In4NP2As [Pm, no. 6] was studied in TPSS, where its calculated VBM–CBM gap equals 0.00 eV. Ba4Zn2SbAsBi2 [Cm, no. 8] was studied in GGA-PBEsol, where its calculated VBM–CBM gap equals 0.00 eV. Within HSE, BaLaNO [R3m, no. 160] (under biaxial strain of +1% in the (10-10) plane) is found to have a calculated VBM–CBM gap of 1.97 eV. Within SG4, PtGaSi [F-43m, no. 216] is found to have a calculated VBM–CBM gap of 0.00 eV. BiSbTe5 [Cm, no. 8] (-3% axial strain in the [010] direction) was studied in HSE06+D3(BJ), where its calculated VBM–CBM gap equals 0.86 eV. MgSn2S2Se [Immm, no. 71] was studied in AM05, where its calculated VBM–CBM gap equals 0.00 eV. Ba2SrCa [Cmm2, no. 35] was studied in HSE, where its calculated VBM–CBM gap equals 0.00 eV. NiCu2 [I4/mmm, no. 139] (constrained to the NiAu2 lattice) was studied in GGA-PBEsol, where its calculated VBM–CBM gap equals 0.00 eV. CsNa2Sb [R3m, no. 160] was studied in SCAN0, where its calculated VBM–CBM gap equals 1.34 eV. Cs2ZnSiTe4 [I-42m, no. 121] was studied in evGW0@PBEsol, where its calculated VBM–CBM gap equals 2.48 eV. Within GGA-PBEsol, NiPt3 [Pmmm, no. 47] is found to have a calculated VBM–CBM gap of 0.00 eV. Within SOGGA, Nb3Mo [Fm-3m] is found to have a calculated VBM–CBM gap of 0.00 eV. Ag2AlInSeS3 [P1, no. 1] was studied in DFT-LDA, where its calculated VBM–CBM gap equals 0.82 eV. Within GGA-PBEsol, ZrTiMoCu [F-43m, no. 216] is found to have a calculated VBM–CBM gap of 0.00 eV. Ti4N3 [I4/mmm] was studied in r²SCAN, where its calculated VBM–CBM gap equals 0.00 eV. Within HSE, ZnC4H4SeS3 [P1, no. 1] is found to have a calculated VBM–CBM gap of 3.09 eV. Within TPSS, Li5Pt [P-62m, no. 189] is found to have a calculated VBM–CBM gap of 0.00 eV. Within r2SCANh, Sn2Si3Ge5 [R3m] (+1.5% shear strain between [0001] and [1-100]) is found to have a calculated VBM–CBM gap of 0.49 eV. Within B1WC, Sn2HfSiO8 [Cmmm, no. 65] is found to have a calculated VBM–CBM gap of 3.80 eV. Within HSE, Li2TlPO4 [I-42m] (-0.5% uniaxial strain along [100]) is found to have a calculated VBM–CBM gap of 4.51 eV. Nb5Ga [P2/m, no. 10] was studied in HSE, where its calculated VBM–CBM gap equals 0.00 eV. Within rev-vdW-DF2, CuRhS2 [R-3m, no. 166] is found to have a calculated VBM–CBM gap of 0.64 eV. Ti3WPd2 [Cmmm, no. 65] was studied in SG4, where its calculated VBM–CBM gap equals 0.00 eV. Hf8Rh2AgAu [I4/mmm, no. 139] was studied in HSEsol, where its calculated VBM–CBM gap equals 0.00 eV. 2H-AuAlO2 [P63/mmc, no. 194] was studied in r2SCANh, where its calculated VBM–CBM gap equals 1.66 eV. BaAs3 [P21/c, no. 14] was studied in r²SCAN, where its calculated VBM–CBM gap equals 1.27 eV. Within HSEsol, CaMg2Al2N4 [Cm, no. 8] is found to have a calculated VBM–CBM gap of 3.36 eV. Ca4SeTe3 [Cmmm, no. 65] was studied in r²SCAN, where its calculated VBM–CBM gap equals 1.95 eV. Ga2Al3PSb4 [R3m, no. 160] was studied in HISS, where its calculated VBM–CBM gap equals 1.01 eV. Within HSE, CsAg2Cl3 [Immm, no. 71] (constrained to the RbAg2Cl3 lattice) is found to have a calculated VBM–CBM gap of 3.02 eV. Within HSE, Ca2PtAu5Al4 [Cmmm] is found to have a calculated VBM–CBM gap of 0.00 eV. Within DFT-LDA, Ag4SnSb [P4/mmm] (+1% biaxial strain in the (110) plane) is found to have a calculated VBM–CBM gap of 0.00 eV.